Computed values

Experimentally, BiBaO3 (orthorhombic) has a density of 7.88 g/cm³. cubic perovskite BiBaO3 was studied in r2SCAN, where its theoretical density equals 7.85 g/cm^3, its energy above the convex hull of competing phases equals 27 meV per atom, its cohesive energy per atom equals 4.54 eV per atom and its Fermi-level density of states equals 0.16 per eV per atom.
HgMg4S5 (space group Cmc21, No. 36) was studied in HSE06, where its theoretical band gap equals 3.33 eV.
The (112) surface of Ag3Mg5 (space group I4/mcm, No. 140) was studied in r2SCAN, where its work function φ equals 3.67 eV.
Ti6O (space group P-31c, No. 163) was studied in r2SCAN, where its line resistivity at 8 nm linewidth and 300 K (square cross-section, r2SCAN with any spin-orbit coupling correction) equals 118.5 μΩ cm, its r2SCAN Drude scattering time τ of electrons at 300 K, including any SOC correction equals 10.9 fs, its r2SCAN Ziman electron-phonon resistivity at 77 K, SOC-corrected where applicable equals 12.99 μΩ cm, its r²SCAN intraband plasma frequency with spin-orbit coupling correction, if any equals 2.17 eV, its phonon-limited TCR at 300 K (r2SCAN, including any SOC correction) equals 0.375 % per K and its r2SCAN electrical resistivity anisotropy ratio (max/min, including any SOC correction) equals 1.12.
Within Boltzmann equation in r2SCAN, Na3OI (space group Pm-3m) is found to have a fraction of the phonon thermal conductivity carried by interband tunneling at 300 K (r2SCAN BTE) of 8.72 %, a highest-to-lowest directional ratio of lattice thermal conductivity κ_l at 300 K obtained by solving the BTE with r2SCAN force constants of 1.00, a lowest directional κ_L at 300 K (r2SCAN, phonon BTE) of 2.33 W/(m K), a mean ratio of phonon line width to phonon frequency at 300 K (DFT-BTE, r2SCAN) of 3.70 % and a Tr(κ_L)/3 (r2SCAN, T = 300 K) of 2.33 W/(m K).
Within strained cells' stresses (r2SCAN), CdCu2SiSe2S2 (space group C2, No. 5) is found to have a longitudinal elastic modulus (AMSET input) of 112 GPa.
ZrBaN2 (space group P4/nmm, No. 129) was studied in PBEsol, with HSE06's band energies, where its hole transport lifetime τ_tr equals 15 fs, its μ_h along c (tetragonal, trigonal or hexagonal) equals 11 cm2/V·s, its hole mobility μ_h along the most favorable axis, calculated with full matrix elements equals 52 cm2/V·s, its magnitude of the Seebeck coefficient at a hole concentration of 10¹⁸ cm⁻³ in that model equals 440 uV/K, its valence-band DOS mass m*_DOS based on HSE06 band energies equals 0.91 m_0 and its basal-plane electron mobility (tetragonal, trigonal or hexagonal crystal) equals 140 cm2/V·s.
Ti2In2O7 (space group C2/m, No. 12) (temperature: 300) was studied in Boltzmann equation in the hybrid HSE06, where its orientationally averaged κ_ph at T = 300 K from the BTE with HSE06 force constants equals 6.51 W/(m K), its lowest directional lattice thermal conductivity at 300 K from the Boltzmann transport equation with HSE06 equals 6.41 W/(m K), its κ_ph anisotropy ratio (max/min, 300 K, HSE06-BTE) equals 1.05, its average phonon linewidth-to-frequency ratio at 300 K from the Boltzmann transport equation with HSE06 equals 3.07 % and its off-diagonal fraction κ_OD/κ_L at 300 K from phonon Boltzmann transport at the HSE06 level equals 6.16 %.
Within derived from AMSET without the carriers' screening of phonons (r2SCAN's bands fitted to HSE06's, with spin-orbit coupling), and from the phonons' Boltzmann equation (r2SCAN+rVV10), ScSbS3 (space group Pnma) (temperature: 900, bands: hse06, carriers: holes, doping: 19) is found to have a peak p-type ZT at 900 K with the lattice thermal conductivity scaled from 300 K of 0.312.
Within Boltzmann equation in r2SCAN, with Sb's mass set to 180.9, GdTiSbO6 (space group P312) (temperature: 300, mass of: Sb, mass: 180.9) is found to have a mean relative phonon linewidth at 300 K (BTE, r2SCAN, one element's mass changed) of 1.73 %, a share of κ_lat due to interband phonon tunnelling at 300 K (r2SCAN, Boltzmann equation, mass substitution on one element) of 3.36 %, a 4-phonon to total scattering rate ratio τ_4ph⁻¹/τ_tot⁻¹ for heat-carrying modes with one element's mass rescaled (phonon BTE, r2SCAN, 300 K) of 4.2 % and a mean free path Λ_50 at which the normalized cumulative κ_lat reaches 0.5 (r²SCAN BTE, one element's mass modified, T = 300 K) of 37.7 nm.
AlTm2S (space group Cmcm, No. 63) was studied in Boltzmann equation in r2SCAN, where its fraction of the phonon thermal conductivity carried by interband tunneling at 300 K (r2SCAN BTE) equals 1.15 % and its mean ratio of phonon line width to phonon frequency at 300 K (DFT-BTE, r2SCAN) equals 1.24 %.
Within r2SCAN, Sc3MgIr2 (space group P4/mmm) is found to have a plasma energy ħω_p (r2SCAN) of 3.99 eV, a r2SCAN electron-phonon resistivity at 77 K in the Ziman approximation of 2.39 μΩ cm, an electron transport lifetime τ_tr at 300 K (Drude model, r2SCAN) of 18.1 fs, a temperature coefficient of the phonon-limited resistivity at 300 K of 0.370 % per K, a r2SCAN electrical resistivity anisotropy ratio (max/min) of 1.22 and a phonon-limited resistivity at 300 K along the most conductive direction (r2SCAN) of 14.94 μΩ cm.
The (0001) surface of Ti5C4O (space group R-3m, No. 166) was studied in r2SCAN, where its work function φ equals 4.47 eV.
Within r2SCAN, SnCdAg2Se2S2 (space group C2, No. 5) is found to have a theoretical density of 5.30 g/cm^3, an energy above the convex hull of competing phases of 4 meV per atom and a cohesive energy per atom of 3.06 eV per atom.
M'-type TaLuO4 was studied in HSEsol, where its E_f equals -3.44 eV per atom.
Within r2SCAN's bands fitted to HSE06's (with spin-orbit coupling), MgSb2Te4 (space group R-3m, No. 166) is found to have an electronic band gap used (HSE06 hybrid functional, spin-orbit effects included) of 0.27 eV.